CoS26 in P1 was studied in hybrid DFT (HSE06), where its computed largest energy gap near the Fermi level equals 1.305 eV, its computed highest occupied to lowest unoccupied eigenvalue gap equals 1.305 eV and its highest spin moment of any atom equals 1.364 μ_B.
NbRb$_{2}$SeCl$_{5}$ in I4mm was studied in DFT (LDA), where its computed largest energy gap near the Fermi level equals 1.393 eV and its computed highest occupied to lowest unoccupied eigenvalue gap equals 1.393 eV.